Calculated properties

PbSiSb2 in R3m, at 4 GPa by SCAN (remark: doubtful: the k-mesh, or the interpolation on it, may be too coarse) -> DOS near EF (about ±0.2 eV) 0.375 states/eV per atom
Ge in #194 by PBE+SOC -> DOS near EF (about ±0.2 eV) 0.443 states/eV per atom
AuInHf2O6 in #123 by LDA (remark: doubtful) -> DOS near EF (about ±0.2 eV) 0.272 states/eV per atom
HfZr2TiSi4 in #6, +0.8% biaxial strain in the (100) plane by PBEsol -> DOS near EF (about ±0.2 eV) 0.266 states/eV per atom, strain energy Es 1.843 meV/atom, average in-plane stress (tensile positive) 2.541 GPa
SbVSe4, sheet by PBEsol (remark: not the ground state) -> DOS near EF (about ±0.2 eV) 0.690 states/eV per atom, spin polarization ratio near the Fermi energy 37.99 %, maximum spin magnetic moment on a single atom 0.942 μB
TiMoN in #109 by LDA (VWN) -> DOS near EF (about ±0.2 eV) 0.873 states/eV per atom
SiSn in #221 by PBEsol -> DOS near EF (about ±0.2 eV) 0.551 states/eV per atom, mean Fermi velocity ⟨vF⟩ 13.21 10⁵ m/s
MnFe2 in #164, -1.5% biaxial strain in the (0001) plane by r2SCAN -> DOS near EF (about ±0.2 eV) 1.563 states/eV per atom, mean Fermi velocity ⟨vF⟩ 3.028 10⁵ m/s, strain energy Es 10.90 meV/atom, average in-plane stress (tensile positive) -11.55 GPa
YZnIn in Imma, -1.5% uniaxial strain along [010] by revPBE -> DOS near EF (about ±0.2 eV) 0.839 states/eV per atom, strain energy Es 1.470 meV/atom, uniaxial stress (tension positive) -1.377 GPa
AgGaSn2O6 in #146 by PBE (remark: doubtful) -> DOS near EF (about ±0.2 eV) 0.058 states/eV per atom
CuScCr2Se6 in #146, on the lattice of CuAlCr2Se6 by PBEsol -> DOS near EF (about ±0.2 eV) 0.418 states/eV per atom, spin polarization ratio near the Fermi energy 47.09 %, maximum spin magnetic moment on a single atom 2.445 μB
V2S3Se in P3m1, on the lattice of Hf2S3Se by vdW-DF-C09 (remark: doubtful) -> DOS near EF (about ±0.2 eV) 0.500 states/eV per atom, spin polarization ratio near the Fermi energy 23.33 %